compound & space group & system & functional & remark & mean inverse phonon lifetime at 0.5 THz from defect-induced force-constant changes alone [ns⁻¹] & mean inverse phonon lifetime at 1 THz from defect-induced force-constant changes alone [ns⁻¹] & mean inverse phonon lifetime at 1.5 THz from defect-induced force-constant changes alone [ns⁻¹] & mean inverse phonon lifetime at 2 THz from defect-induced force-constant changes alone [ns⁻¹] & mean inverse phonon lifetime at 3 THz from defect-induced force-constant changes alone [ns⁻¹] & mean inverse phonon lifetime at 4 THz from defect-induced force-constant changes alone [ns⁻¹] \\
\hline
indium gallium zinc oxide & R3m, no. 160 & Fe replacing Ga, chemically ordered model, uncharged defects at 1E20/cm³, 5 unpaired e⁻ per defect & r2SCAN + T-matrix and Boltzmann transport & this method missed its lab check; leaves out scattering by the defect's spin or reorientation; the real, disordered material conducts heat much less well & 0.00081 & 0.012 & 0.053 & 0.19 & 2.1 & 4.5 \\